Crystal & Case & Theory & Remark & log10 of the uptake rate on oxidised W over that on SiOCH at 150 °C & log10 of the uptake rate on oxidised W over that on SiOCH at 250 °C \\
\hline
amorphous WO3 with 4.1 OH per nm² (a model of tungsten's native oxide) versus methylated amorphous SiO2 (a model of SiOCH), with 2.8 Si-CH3 and 1.4 OH per nm² & initial uptake of bis(ethylcyclopentadienyl)ruthenium after the inhibitor (dimethylamino)trimethylsilane (100 Pa; a full layer wherever it stays), precursor pressure of 10 Pa & transition-state theory on rev-vdW-DF2//r²SCAN+rVV10 (no better than guessing on published processes) & this method missed its lab check on sticking probabilities; first steps on ideal surfaces, not a film's selectivity; one patch of a glass that a learned potential made; the slab may have a lower form; this approach missed its lab check on selectivity; uptake on oxidised W is rough & -13.2 & -11.7 \\